Simulation summary

According to HSE06, Ni6GeAs (P4/mmm) (lattice fixed to that of Ni6SnAs) has a calculated electronic band gap of 0.00 eV.
According to r²SCAN, CdCuOS (P4/nmm) ((100) biaxial strain, ε = +0.75%) (remark: without LO-TO splitting) has a maximum zone-center phonon frequency (no LO-TO splitting) of 596 cm^-1.
At the r²SCAN+rVV10 level, LuScSe2 (P4/mmm) shows a V/N of 21.0 Å³ per atom.
According to HSE06, TaSn3S5Se3 (Pm) (remark: doubtful: it includes the strain energy of another functional's geometry) has a heat of formation of -0.54 eV atom⁻¹.
At the SevenNet-0 (machine-learned potential) level, Tl7Sn3 (C2/m) (remark: doubtful: it relaxed to a cell whose proportions differ from the given one's by over 8%) shows a lowest zone-centre optic mode frequency (negative when imaginary) of 16.50 cm^-1.
At the r²SCAN+rVV10 level, Mg3Pd3Zn2 (Immm) shows an electronic DOS in a window of about ±0.4 eV centered on the Fermi energy of 0.244 states/eV per atom.
According to PBEsol, TiFe2Pb (Fm-3m) (remark: without LO-TO splitting) has a maximum zone-center phonon frequency (no LO-TO splitting) of 248 cm^-1.
At the PBEsol level, MoRu3Al2 (P4/mmm) shows a C33 of 353.2 GPa, a C44 of 135.8 GPa, a Poisson's ratio (Hill) of 0.304, a polycrystalline longitudinal elastic wave velocity v_l of 6.499 km/s, a speed of sound (shear waves, polycrystal) of 3.451 km/s and a Debye characteristic temperature from elastic data of 481.1 K.
At the HSE06 level, Rb2GaH5 (I4mm) (remark: without LO-TO splitting) shows a maximum zone-center phonon frequency (no LO-TO splitting) of 1736 cm^-1.
At the LDA level, BaSr2As2 (P-3m1) (remark: doubtful: the cell and its end members may not have kept one structure) shows an E_mix (ref. Sr3As2 and Ba3As2, both P-3m1) of -5.866 meV atom⁻¹.
At the PET-MAD-S 1.6 (machine-learned potential) level, LaAg2Ga2 (I4/mmm) shows a B_0 of 82 GPa.
According to MS-PBEl, Ni2B (I4/mcm) (P = 6 GPa) has an electronic DOS in a window of about ±0.2 eV centered on the Fermi energy of 0.579 states/eV per atom.